With r2SCAN+rVV10, we obtain for an F atom (bonded to Si of the surface) of reacted HF (split into F (on Si) and H (on Si)) on clean NiSi(010) (Pnma setting, b the shortest axis) (surface coverage 0.89 nm⁻²) (remark: the thin slab distorts; the surface is metastable, as it has a lower form; other products may be lower) a bond length F-Si (to the surface) of 1.61 Å and a height above the adsorbate-free surface's top heavy atom of 1.6 Å. With harmonic transition-state theory on RPBE//rev-vdW-DF2, we obtain for the reaction Ti(N(CH3)2)2(NH2)(Cp)* → Ti(N(CH3)2)2(Cp)* + NH2* on N/Ti-terminated TiN(100) a log10 of the forward rate constant in s⁻¹ (200 °C) of 3.6, a log10 of the forward rate constant in s⁻¹ (300 °C) of 5.1, a log10 of the forward rate constant in s⁻¹ (400 °C) of 6.2 and a log10 of the backward rate constant in s⁻¹ (300 °C, per site at unit coverages) of 3.1. With rev-vdW-DF2 on r2SCAN+rVV10 geometries, we obtain for the reaction Hf-O + H2O → Hf-OH + H-O of one molecule with one Hf-O bond in amorphous HfSiO4 (at one 2.01 Å bond picked for a low transition state, with the attacked Hf bonded to 6 O, and the leaving O to 1 Si and 1 Hf at an angle of 103° to the bond) (remark: not checked against measurements; a learned potential made the glass; other bonds change too; the search is unsure in glasses with a metal) an energy of the molecule beside the bond before it reacts (relative to the free gas and the empty glass) of -0.70 eV. With RPBE + dilute-defect thermodynamics, we obtain for interstitial Al in Al3V (I4/mmm) (D022 structure) (remark: not checked against measurements; a host atom left its site as it relaxed; may not be converged with the cell's size) an effective formation energy at low temperature (stoichiometric crystal) of 4.74 eV. Calculations on tetrakis(dimethylamido)zirconium adsorbed on a full inhibitor layer of bis(dimethylamino)dimethylsilane (bound by SiMe2(NMe2)2 + H* → SiC4H12N* + C2H7N; 2.3 per nm²), less one molecule per cell, on hydroxylated m-ZrO₂(1̄11) slab carrying 4.5 bridging OH per nm² (slab cell with a surface area of 1.33 nm²) with r2SCAN+rVV10 (remark: not checked against measurements) yield a molecular adsorption energy (negative if bound) of -2.08 eV. Calculations on interstitial Au in wurtzite GaN (P63mc) (net spin 0 μB at charge +1 and 1 μB at charge 0, in a metastable form at charge +1) with HSE06 hybrid DFT yield a transition level above valence band (+1/0) of 2.93 eV and a transition level below conduction band (+1/0) of 0.29 eV. With LAK on r2SCAN geometries, we obtain for an O atom (bonded to 4 In; to 3 In without the defect; 3.36 Å from the defect) at an O vacancy (charge +2; the missing O was bonded to 3 In and 1 Ga; nearest metals Ga at 2.1 Å, In at 2.2 Å, In at 2.6 Å, In at 2.6 Å and Ga at 3.3 Å) in amorphous In-Ga oxide (In:Ga = 2:1) (remark: such values missed their lab check; a learned potential made the glass) a quadrupole coupling C_Q of ¹⁷O of -1.58 MHz. With r2SCAN+rVV10 with PBEsol's Born charges and ε∞, we obtain for (Dy + F)-doped rutile TiO₂ (8-f.u. cell, 1 Ti replaced with Dy, 1 O replaced with F) (lowest-energy configuration found, relaxed at zero stress, space group Cm, ideal rutile axes a ≤ b, single domain, clamped, 0 K) (remark: this method missed its lab check; undoped rutile TiO2 comes out much too soft) a lowest principal static permittivity of 32.0, a middle principal static permittivity of 62.6 and a highest principal static permittivity of 106. Calculations on hcp Ru(0001) / 3.5 C atoms nm⁻² / hcp Ru(0001) (stack order bottom → top, close-packed rows ∥) with PBEsol + Landauer transport (remark: the same calculation in r2SCAN missed its lab check on sharp joins of pure metals; an idealized interface) yield a specific resistance of 0.406 fΩ m², a mean electron reflection probability of 40.7 % and a Landauer conductance per area of 1.002 ×10¹⁵ S/m². Calculations on gaseous SO(OH) (name: hydroxooxosulfur) with binary-encounter-Bethe (BEB) theory on Hartree-Fock orbitals with an ωB97M-V threshold (remark: not checked against measurements) yield a total electron-impact ionization cross section at 70 eV of 5.66 Å², a total electron-impact ionization cross section at 100 eV of 5.78 Å², a total electron-impact ionization cross section at 200 eV of 4.90 Å², a total electron-impact ionization cross section at 500 eV of 3.03 Å² and a total electron-impact ionization cross section at 1000 eV of 1.87 Å². With ωB97M-V/SMD//B3LYP-D4, we obtain for the second TS in the Si-N bond-breaking reaction of the SiCN model cluster Si(NH₂)₃-NHCH₃ with HF₂⁻(aq) (3 further explicit waters, etchant at 1 mol/L, associative path; at this point: Si-N breaks) a Si-N Wiberg bond order (bond to the leaving group) of 0.08, an intrinsic atomic orbital charge on the central Si of 1.83 e and an intrinsic atomic orbital charge on the leaving N of -0.68 e. With r2SCAN+rVV10, we obtain for the reaction Hf-N + H2O → Hf-OH + H-N of one molecule with one Hf-N bond in amorphous Hf2Si2O5N2 (at one 2.08 Å bond picked as typical, with the attacked Hf bonded to 5 O and 2 N, and the leaving N to 1 Si and 2 Hf at angles of 106° and 122° to the bond, in the product) (remark: a learned potential made the glass; other bonds change too; the attacked bond doesn't fully break) a distance from the attacked Hf to the leaving N of 2.20 Å, a distance from the attacked Hf to the molecule's O of 2.23 Å, a distance from the molecule's O to the transferred H of 3.76 Å and a distance from the leaving N to the transferred H of 1.04 Å. With ωB97M-V/SMD//B3LYP-D4, we obtain for the aqueous oxidation of the Ge-Ge bond of GeH2(GeH3)-GeH3 (a cluster model of germanium) by H2O2 with HF (3 additional explicit water molecules, 1 M preassociated etchant, single-step oxidation) (remark: this method missed its lab check) an electronic energy of the reactant complex relative to the separated reactants of -20.9 kJ/mol and an electronic energy of the product complex relative to the separated reactants of -386.7 kJ/mol. With harmonic transition-state theory on RPBE//rev-vdW-DF2, we obtain for the elementary reaction MoCl₅* → MoCl₄* + Cl* on Si-terminated MoSi₂(112) (tetragonal phase) at a preadsorbed Si coverage of 16.9 nm⁻² (lateral cell area: 1.24 nm²) (remark: the layer has a lower arrangement that the search missed; the surface itself rearranges; counts from the reactant's rearranged layer; the top may be too high, as its layer is in a higher form than the reactant's; may be too fast, as any rise to the separated fragments isn't counted) a log10 of the reaction probability per collision from the gas (300 °C) of 0.0. With r2SCAN+rVV10, we obtain for a 3-atom Mn cluster on bare Ge(100), with buckled dimers (p(2×2)) (lowest form found, including any reaction with the surface) (remark: may include a change of the surface itself; an atom lies within the surface; it reacts with the surface, and a lower structure may well be missing) a shortest Mn-Mn distance within the cluster of 2.86 Å, a shortest distance to a surface Ge atom of 2.51 Å, a net Bader charge on the cluster of 2.17 e, a net Hirshfeld spin moment on the cluster of 4.5 μB and an adhesion energy against the free cluster frozen in this shape (positive if bound) of 7.21 eV. Calculations on Si–O bond cleavage in Si(OH)₃-OSiH₃ (a cluster model of SiO₂) by F⁻ in aqueous solution (associative attack at 1 molar etchant, with 2 more water molecules included explicitly) with ωB97M-V/SMD//B3LYP-D4 (remark: this method missed its lab check) yield a Gibbs energy barrier at 25 °C (largest rise from the reactants or any minimum reached first) of 44.5 kJ/mol, a log10 of the Eyring rate per bond in s⁻¹ (25 °C, 1 mol/L of etchant) of 5.0 and a log10 of the second-order Eyring rate constant per bond in L mol⁻¹ s⁻¹ (25 °C, dilute limit) of 5.6.